{"compound": "cubic InMo6As", "space_group": "Pm-3", "system": "neutral As on the In site (As_{In}), simulation box of 32 atoms", "method": "GGA-PBEsol", "DOS within ~0.4 eV of E_F [states/eV per atom]": 0.555}
{"compound": "Cd2ZnCl6", "space_group": "C2/m", "method": "PBE+D3(BJ)", "average spacing between neighboring layers [Å]": 5.857}
{"compound": "orthorhombic TiSe (titanium monoselenide)", "space_group": "Pnma", "system": "(010) facet, 5.1 Å thin film", "method": "GGA-PBEsol", "average nearest-neighbor distance [Å]": 2.470, "slab thickness between the outermost nuclei [Å]": 3.903, "minimum nearest-neighbour distance [Å]": 2.432}
{"compound": "orthorhombic FeTeS", "space_group": "Pmn21", "method": "PET-OMat-S (machine-learned potential)", "remark": "without LO-TO splitting", "highest Γ-point phonon frequency [1/cm]": 328}